DFT results

Calculations on the reaction O-H* + Ru(tmm)(CO)3 → O-Ru(CO)3(tmm·H)* (Ru(tmm)(CO)3 = tricarbonyl(trimethylenemethane)ruthenium) at a full inhibitor layer of bis(dimethylamino)dimethylsilane (bound by SiMe2(NMe2)2 + H* → SiC4H12N* + C2H7N; 0.7 per nm²) on methylated amorphous SiO2 as a model for SiOCH, with 2.8 Si–CH3 nm⁻² and 1.4 OH nm⁻² (lateral cell area: 1.45 nm²) with r2SCAN+rVV10 (remark: one patch of a glass that a learned potential made; the slab may have a lower form) yield a transition-state H–C distance (reacting atoms) of 1.50 Å, a transition-state Ru–O distance (reacting atoms) of 2.28 Å, a transition-state O–H distance (reacting atoms) of 1.14 Å and a transition-state Ru–C distance (reacting atoms) of 3.33 Å.